First-principles data

With ωB97X-D3(BJ), we obtain for gaseous Sn(O)Me2⁺ (doublet, cation of: dimethyloxotin) (remark: the ion is at best metastable) a net atomic charge of tin in the Hirshfeld scheme of 0.93 e, a net atomic charge of oxygen in the Hirshfeld scheme of -0.16 e, a Hirshfeld group charge of each methyl ligand of 0.12 e, a Sn Hirshfeld spin population of 0.02, an O Hirshfeld spin population of 0.95 and a Hirshfeld fragment spin population per methyl ligand of 0.02.